## L12 Ni3Ge, at p = 6 GPa
PBEsol results
remark: doubtful
average DOS within approximately ±0.2 eV of the Fermi level: 0.461 states/eV per atom

## tetragonal zinc tin oxide ZnSnO2 (P4mm), at p = 2 GPa
r2SCAN+rVV10 results
calculated energy band gap: 1.23 eV